DFT results

| Crystal | Space group | Method | Remark | Energy of formation [eV/atom] |
|---|---|---|---|---|
| Ba2CaNBi | No. 123 | rSCAN | doubtful: it includes the strain energy of another functional's geometry | -0.9 |
| Ta6In5 | P63/mmc | optB88-vdW | doubtful: it includes the strain energy of another functional's geometry | 0.2 |
| TiMoPt2Ni2 | No. 8 | DFT-LDA | doubtful: it includes the strain energy of another functional's geometry | -0.5 |
| InBiF4 | No. 4 | DFT (PBEsol) | doubtful: it includes the strain energy of another functional's geometry | -2.1 |